{"compound": "CH3CH on the Si-terminated (021) facet of TiSi2 in the C49 structure (axis convention a < c < b)", "method": "rev-vdW-DF2", "d_min(C–Si), adsorbate C to surface Si [Å]": 1.85, "d_min(C–Ti), adsorbate C to surface Ti [Å]": 2.24, "adsorbate C–H bond length [Å]": 1.10, "C–C bond distance in the adsorbate [Å]": 1.52}